At the r2SCAN meta-GGA level, the neutral Ni_Co defect (next to 5 Co, 2 Fe and 5 Ni) in Fe2Co5Ni5 (space group C2/m, No. 12) (periodic cell with 36 atoms) shows a mean outward shift of the defect site's first shell of neighbours of -0.006 Å and a largest shift of a host atom of 0.039 Å.

At the r2SCAN meta-GGA level, the neutral Vac_Nb defect in Nb2AuC (space group R-3m, No. 166) (periodic cell with 28 atoms) shows a mean outward shift of the defect site's first shell of neighbours of 0.062 Å and a largest shift of a host atom of 0.182 Å.